amorphous InGaZnO4 quenched at 3 K/ps, O atom (neighbours Zn at 1.88 Å (which has 4 O), In at 2.09 Å (5 O), In at 2.09 Å (6 O)), melt-quench model no. 8, without defects, 1 eV smearing, energy calibration from the experimental ZnO peak position by r2SCAN with half a core hole (remark: such values missed their lab check; a learned potential made the glass) => onset of the O K-edge absorption (where the cross-section reaches 0.25 Mb) 531.23 eV, centroid of the O K-edge absorption (over 528 to 548 eV) 538.37 eV, peak energy of the O K-edge absorption (1st of 4 peaks) 532.8 eV, peak energy of the O K-edge absorption (2nd of 4 peaks) 534.9 eV, peak energy of the O K-edge absorption (3rd of 4 peaks) 538.1 eV, peak energy of the O K-edge absorption (4th of 4 peaks) 539.8 eV